We ran DD-PBE0 on HSE06 geometries on phosphorus at the silicon position neighboring a carbon monovacancy in 4H-silicon carbide (space group P6_3mc) (4H polytype, charge 0, spin 1/2, on the quasi-cubic site of C and the quasi-cubic site of Si, about Cs symmetry, nucleus: C with 4 Si at 1.87 to 1.89 Å, 1.89 Å from the atom with the most spin) and found that its carbon-13 contact hyperfine coupling is 19.4 MHz, its anisotropic ¹³C HFC A_aniso (A∥ = A_iso + 2A_aniso) is 3.79 MHz and its local spin population from Voronoi analysis is 0.041 electrons.